Computed values

r2SCAN predicts that Cd₄Hg₂S₂Te₃Se [Cm] has a volumetric mass density of 6.165 g/cc, an avg. NN distance rNN of 2.658 angstrom, an a of 23.04 angstrom, a b of 4.442 angstrom, a lattice parameter c of 7.682 angstrom and a lattice parameter β (conventional cell) of 109.4 deg.
r2SCAN predicts that CdPb₆S₇ [I4/mmm] has a volumetric mass density of 7.201 g/cc, an avg. NN distance rNN of 2.785 angstrom, an a of 4.201 angstrom, a lattice parameter c of 41.28 angstrom and an average distance from the S site to its 6 nearest neighbors of 2.964 angstrom.
PBEsol predicts that MoZrN₂ [P4/mmm] has a volumetric mass density of 8.250 g/cc, an avg. NN distance rNN of 2.209 angstrom, an a of 3.123 angstrom, a lattice parameter c of 4.439 angstrom and an average distance from the Zr site to its 6 nearest neighbors of 2.212 angstrom.
rVV10 gives ZrTiSe₂Te₂ [C2/m] a volumetric mass density of 5.623 g/cc, an avg. NN distance rNN of 2.700 angstrom, an a of 14.46 angstrom, a b of 3.803 angstrom, a lattice parameter c of 6.603 angstrom and a lattice parameter β (conventional cell) of 116.0 deg.